adsorbate-free W(110), surface W atom (bonded to 10 W, and to Al of the adsorbate; level with the adsorbate-free surface's top heavy atom; W-W 2.64 to 3.30 Å, W-adsorbate Al 2.70 Å; one of 2 alike) beside the adsorbed product of the step AlMe3 → AlMe2* + Me*, adsorbed at an areal density of 0.88/nm² by PBEsol ΔSCF on r²SCAN+rVV10 geometries (remark: its lab check passed, but had no case like this; the product may have lower forms) → binding energy of the W 4f7/2 photoemission line (zero at the Fermi level, calibrated using one measured line) 30.95 eV, E<sub>B</sub>(W 4f7/2) − E<sub>B</sub>(substrate W 4f7/2) -0.45 eV